Compound  Case  Method  Remark  Result
[Hf(C$_3$H$_2$O$_4$)$_2$(H$_2$O)$_3$] = [Hf(C$_3$H$_2$O$_4$)$_2$(OH)(H$_2$O)$_2$]⁻ + H⁺ in aqueous solution  ligand, in any protonation state: malonate  PBE0-D3(BJ)/SMD//B3LYP-D4 with no outer waters and a literature proton hydration energy  the same calculation in ωB97M-V/SMD missed its lab check; the method's mean absolute error on like measurements is 4.1 log units  acid dissociation exponent at 25 °C 1.4
[MoO$_2$(C$_2$HO$_4$)$_2$(H$_2$O)] = [MoO$_2$(C$_2$H$_2$O$_4$)(C$_2$O$_4$)(OH)]⁻ + H⁺ in aqueous solution  ligand, in any protonation state: oxalate  LC-ωPBE-D3(BJ)/SMD//B3LYP-D4 with no outer waters and a literature proton hydration energy  the same calculation in ωB97M-V/SMD missed its lab check; the method's mean absolute error on like measurements is 4.1 log units  acid dissociation exponent at 25 °C -5.6
the aqueous equilibrium [Zr(H3SiO4)2(OH)2(H2O)3] ⇌ [Zr(H3SiO4)2(OH)3(H2O)]⁻ + H2O + H⁺  ligand, in any protonation state: silicate  ωB97M-V/C-PCM//B3LYP-D4 with no outer waters and a literature proton hydration energy  the same calculation in ωB97M-V/SMD missed its lab check  acid dissociation exponent at 25 °C 2.3
the aqueous equilibrium [Ru(C2O4)2(H2O)2]⁻ ⇌ [Ru(C2O4)2(OH)(H2O)]²⁻ + H⁺  ligand, in any protonation state: oxalate  ωB97M-V/SMD//B3LYP-D4 with no outer waters and a literature proton hydration energy  this method missed its lab check; the method's mean absolute error on like measurements is 4.1 log units  acid dissociation exponent at 25 °C 3.3; standard-state reaction Gibbs free energy (25 °C) 18.6 kJ mol⁻¹
H⁺ release from aqueous [Ru(C$_2$H$_4$NO$_2$)$_2$(H$_2$O)$_2$]⁺ to form dissolved [Ru(C$_2$H$_4$NO$_2$)$_2$(OH)(H$_2$O)]  ligand, in any protonation state: glycinate  PBE0-D3(BJ)/SMD//B3LYP-D4 with 12 explicit outer waters  the same calculation in ωB97M-V/SMD missed its lab check; the method's mean absolute error on like measurements is 2.2 log units  acid dissociation exponent at 25 °C 4.5
formation of neutral [Cd(C$_5$H$_7$O$_2$)(OH)(H$_2$O)$_2$] from [Cd(C$_5$H$_7$O$_2$)(H$_2$O)$_5$]⁺ in aqueous solution with release of H⁺ and 2 H$_2$O  ligand, in any protonation state: acetylacetonate  r²SCAN-D4/SMD//B3LYP-D4 with no outer waters and a literature proton hydration energy  the same calculation in ωB97M-V/SMD missed its lab check; the method's mean absolute error on like measurements is 4.0 log units  acid dissociation exponent at 25 °C 8.9
[La(C$_2$H$_5$O$_7$P$_2$)(H$_2$O)$_5$] = [La(C$_2$H$_4$O$_7$P$_2$)(H$_2$O)$_5$]⁻ + H⁺ in aqueous solution  ligand, in any protonation state: 1-hydroxyethane-1,1-diphosphonate  ωB97M-V/C-PCM//B3LYP-D4 with no outer waters and a literature proton hydration energy  the same calculation in ωB97M-V/SMD missed its lab check  acid dissociation exponent at 25 °C 12.3
[Pb(C$_3$H$_2$O$_4$)(H$_2$O)$_3$] = [Pb(C$_3$H$_2$O$_4$)(OH)(H$_2$O)$_2$]⁻ + H⁺ in aqueous solution  ligand, in any protonation state: malonate  DLPNO-CCSD(T)/CBS//B3LYP-D4 plus ωB97M-V/SMD solvation with no outer waters and a literature proton hydration energy  the same calculation in ωB97M-V/SMD missed its lab check; the method's mean absolute error on like measurements is 4.4 log units  acid dissociation exponent at 25 °C 11.4
the aqueous equilibrium [Ce(C2O4)(H2O)7]⁺ ⇌ [Ce(C2O4)(OH)(H2O)4] + 2 H2O + H⁺  ligand, in any protonation state: oxalate  PBE0-D3(BJ)/SMD//B3LYP-D4 with 12 explicit outer waters  the same calculation in ωB97M-V/SMD missed its lab check; the method's mean absolute error on like measurements is 2.2 log units  acid dissociation exponent at 25 °C 4.7
the aqueous equilibrium [MoO2(C2H3O2)(C2H4O2)(OH)(H2O)] ⇌ [MoO3(C2H3O2)(C2H4O2)]⁻ + H2O + H⁺  ligand, in any protonation state: acetate  r²SCAN-D4/SMD//B3LYP-D4 with no outer waters and a literature proton hydration energy  the same calculation in ωB97M-V/SMD missed its lab check; the method's mean absolute error on like measurements is 4.0 log units  acid dissociation exponent at 25 °C -2.8
H⁺ release from [Fe(C$_2$H$_7$NO)(H$_2$O)$_4$]²⁺ yielding [Fe(C$_2$H$_7$NO)(OH)(H$_2$O)$_2$]⁺ + H$_2$O in water  ligand, in any protonation state: ethanolamine  PBE0-D3(BJ)/SMD//B3LYP-D4 with no outer waters and a literature proton hydration energy  the same calculation in ωB97M-V/SMD missed its lab check; the method's mean absolute error on like measurements is 4.1 log units  acid dissociation exponent at 25 °C 9.4
the aqueous equilibrium [Pb(C2O4)(H2O)2] ⇌ [Pb(C2O4)(OH)(H2O)]⁻ + H⁺  ligand, in any protonation state: oxalate  PBE0-D3(BJ)/SMD//B3LYP-D4 with no outer waters and a literature proton hydration energy  the same calculation in ωB97M-V/SMD missed its lab check; the method's mean absolute error on like measurements is 4.1 log units  acid dissociation exponent at 25 °C 11.7
H⁺ release from aqueous [Au(C$_2$H$_7$NO)(H$_2$O)]⁺ to form dissolved [Au(C$_2$H$_7$NO)(OH)]  ligand, in any protonation state: ethanolamine  r²SCAN-D4/SMD//B3LYP-D4 with 12 explicit outer waters  the same calculation in ωB97M-V/SMD missed its lab check; the method's mean absolute error on like measurements is 2.6 log units  acid dissociation exponent at 25 °C 3.5
[Pd(C$_2$O$_4$)(H$_2$O)$_2$] = [Pd(C$_2$O$_4$)(OH)(H$_2$O)]⁻ + H⁺ in aqueous solution  ligand, in any protonation state: oxalate  r²SCAN-D4/SMD//B3LYP-D4 with 12 explicit outer waters  the same calculation in ωB97M-V/SMD missed its lab check; the method's mean absolute error on like measurements is 2.6 log units  acid dissociation exponent at 25 °C 6.8
H⁺ release from aqueous [Sn(C$_6$H$_5$O$_2$)(H$_2$O)$_2$]⁺ to form dissolved [Sn(C$_6$H$_4$O$_2$)(H$_2$O)$_2$]  ligand, in any protonation state: catecholate  ωB97M-V/SMD//B3LYP-D4 with no outer waters and a literature proton hydration energy  this method missed its lab check; the method's mean absolute error on like measurements is 4.1 log units  acid dissociation exponent at 25 °C -2.0; standard-state reaction Gibbs free energy (25 °C) -11.2 kJ mol⁻¹
formation of neutral [Ba(HPO$_4$)(H$_2$O)$_7$] plus H$_2$O and H⁺ from the [Ba(H$_2$PO$_4$)(H$_2$O)$_8$]⁺ cation in water  ligand, in any protonation state: phosphate  PBE0-D3(BJ)/SMD//B3LYP-D4 with no outer waters and a literature proton hydration energy  the same calculation in ωB97M-V/SMD missed its lab check; the method's mean absolute error on like measurements is 4.1 log units  acid dissociation exponent at 25 °C 4.2
the aqueous equilibrium [Fe(C10H13N2O8)(H2O)] ⇌ [Fe(C10H12N2O8)(H2O)]⁻ + H⁺  ligand, in any protonation state: ethylenediaminetetraacetate  LC-ωPBE-D3(BJ)/SMD//B3LYP-D4 with no outer waters and a literature proton hydration energy  the same calculation in ωB97M-V/SMD missed its lab check; the method's mean absolute error on like measurements is 4.1 log units  acid dissociation exponent at 25 °C -0.6
the aqueous equilibrium [Cd(C2H5O7P2)(H2O)4]⁻ ⇌ [Cd(C2H4O7P2)(H2O)4]²⁻ + H⁺  ligand, in any protonation state: 1-hydroxyethane-1,1-diphosphonate  LC-ωPBE-D3(BJ)/SMD//B3LYP-D4 with no outer waters and a literature proton hydration energy  the same calculation in ωB97M-V/SMD missed its lab check; the method's mean absolute error on like measurements is 4.1 log units  acid dissociation exponent at 25 °C 12.7
H⁺ release from [Sc(C$_3$H$_3$O$_4$)(H$_2$O)$_5$]²⁺ yielding [Sc(C$_3$H$_2$O$_4$)(H$_2$O)$_4$]⁺ + H$_2$O in water  ligand, in any protonation state: malonate  PBE0-D3(BJ)/SMD//B3LYP-D4 with no outer waters and a literature proton hydration energy  the same calculation in ωB97M-V/SMD missed its lab check; the method's mean absolute error on like measurements is 4.1 log units  acid dissociation exponent at 25 °C -2.9
dissociation of [AsO$_2$(C$_2$H$_3$O$_2$)(OH)]⁻ into [AsO$_3$(C$_2$H$_3$O$_2$)]²⁻ and H⁺ in water  ligand, in any protonation state: acetate  r²SCAN-D4/SMD//B3LYP-D4 with 12 explicit outer waters  the same calculation in ωB97M-V/SMD missed its lab check; the method's mean absolute error on like measurements is 2.6 log units; a species may have a lower form  acid dissociation exponent at 25 °C 6.8
formation of neutral [Cr(C$_6$H$_5$O$_7$)(H$_2$O)$_3$] plus H$_2$O and H⁺ from the [Cr(C$_6$H$_6$O$_7$)(H$_2$O)$_4$]⁺ cation in water  ligand, in any protonation state: citrate  PBE0-D3(BJ)/SMD//B3LYP-D4 with 12 explicit outer waters  the same calculation in ωB97M-V/SMD missed its lab check; the method's mean absolute error on like measurements is 2.2 log units  acid dissociation exponent at 25 °C -1.9
ionization of [Cu(C$_3$H$_4$N$_2$)$_2$(H$_2$O)$_3$]²⁺ in water to H⁺ and the conjugate base [Cu(C$_3$H$_4$N$_2$)$_2$(OH)(H$_2$O)$_2$]⁺  ligand, in any protonation state: imidazole  PBE0-D3(BJ)/SMD//B3LYP-D4 with 12 explicit outer waters  the same calculation in ωB97M-V/SMD missed its lab check; the method's mean absolute error on like measurements is 2.2 log units  acid dissociation exponent at 25 °C 5.7
[Fe(C$_2$O$_4$)(H$_2$O)$_4$] = [Fe(C$_2$O$_4$)(OH)(H$_2$O)$_3$]⁻ + H⁺ in aqueous solution  ligand, in any protonation state: oxalate  PBE0-D3(BJ)/SMD//B3LYP-D4 with no outer waters and a literature proton hydration energy  the same calculation in ωB97M-V/SMD missed its lab check; the method's mean absolute error on like measurements is 4.1 log units  acid dissociation exponent at 25 °C 11.9
aqueous-phase conversion of [TaO(C$_2$H$_4$NO$_2$)(OH)$_3$]⁻ to [TaO(C$_2$H$_4$NO$_2$)(OH)$_4$]²⁻ that consumes H$_2$O and liberates H⁺  ligand, in any protonation state: glycinate  LC-ωPBE-D3(BJ)/SMD//B3LYP-D4 with no outer waters and a literature proton hydration energy  the same calculation in ωB97M-V/SMD missed its lab check; the method's mean absolute error on like measurements is 4.1 log units  acid dissociation exponent at 25 °C 18.5
H⁺ release from [Co(C$_3$H$_3$O$_4$)(H$_2$O)$_5$]²⁺ yielding [Co(C$_3$H$_2$O$_4$)(H$_2$O)$_4$]⁺ + H$_2$O in water  ligand, in any protonation state: malonate  LC-ωPBE-D3(BJ)/SMD//B3LYP-D4 with no outer waters and a literature proton hydration energy  the same calculation in ωB97M-V/SMD missed its lab check; the method's mean absolute error on like measurements is 4.1 log units  acid dissociation exponent at 25 °C -6.0
the aqueous equilibrium [Cd(C6H4O2)(H2O)3] ⇌ [Cd(C6H4O2)(OH)(H2O)]⁻ + H2O + H⁺  ligand, in any protonation state: catecholate  ωB97M-V/SMD//B3LYP-D4 with no outer waters and a literature proton hydration energy  this method missed its lab check; the method's mean absolute error on like measurements is 4.1 log units  acid dissociation exponent at 25 °C 10.4; standard-state reaction Gibbs free energy (25 °C) 59.2 kJ mol⁻¹
[Sn(C$_2$O$_4$)(OH)$_2$(H$_2$O)$_2$] = [Sn(C$_2$O$_4$)(OH)$_3$(H$_2$O)]⁻ + H⁺ in aqueous solution  ligand, in any protonation state: oxalate  r²SCAN-D4/SMD//B3LYP-D4 with 12 explicit outer waters  the same calculation in ωB97M-V/SMD missed its lab check; the method's mean absolute error on like measurements is 2.6 log units  acid dissociation exponent at 25 °C -0.2
[Au(C$_2$HO$_4$)(H$_2$O)] = [Au(C$_2$O$_4$)(H$_2$O)]⁻ + H⁺ in aqueous solution  ligand, in any protonation state: oxalate  r²SCAN-D4/SMD//B3LYP-D4 with no outer waters and a literature proton hydration energy  the same calculation in ωB97M-V/SMD missed its lab check; the method's mean absolute error on like measurements is 4.0 log units  acid dissociation exponent at 25 °C 3.2
aqueous [TeO$_2$(OH)(H$_2$O)]⁻ ⇌ [TeO$_3$]²⁻ + H$_2$O + H⁺  -  r²SCAN-D4/SMD//B3LYP-D4 with 12 explicit outer waters  the same calculation in ωB97M-V/SMD missed its lab check; the method's mean absolute error on like measurements is 2.6 log units  acid dissociation exponent at 25 °C 8.5
the aqueous equilibrium [Y(H2PO4)(H2O)7]²⁺ ⇌ [Y(HPO4)(H2O)7]⁺ + H⁺  ligand, in any protonation state: phosphate  ωB97M-V/SMD//B3LYP-D4 with 12 explicit outer waters  this method missed its lab check; the method's mean absolute error on like measurements is 1.6 log units  acid dissociation exponent at 25 °C 0.8; standard-state reaction Gibbs free energy (25 °C) 4.8 kJ mol⁻¹
[Au(HSO$_4$)(H$_2$O)] = [Au(SO$_4$)(H$_2$O)]⁻ + H⁺ in aqueous solution  ligand, in any protonation state: sulfate  DLPNO-CCSD(T)/CBS//B3LYP-D4 plus ωB97M-V/SMD solvation with no outer waters and a literature proton hydration energy  the same calculation in ωB97M-V/SMD missed its lab check; the method's mean absolute error on like measurements is 4.4 log units  acid dissociation exponent at 25 °C -2.0
formation of neutral [Sn(C$_2$H$_6$O$_7$P$_2$)(H$_2$O)$_2$] plus H$_2$O and H⁺ from the [Sn(C$_2$H$_7$O$_7$P$_2$)(H$_2$O)$_3$]⁺ cation in water  ligand, in any protonation state: 1-hydroxyethane-1,1-diphosphonate  r²SCAN-D4/SMD//B3LYP-D4 with 12 explicit outer waters  the same calculation in ωB97M-V/SMD missed its lab check; the method's mean absolute error on like measurements is 2.6 log units  acid dissociation exponent at 25 °C -1.7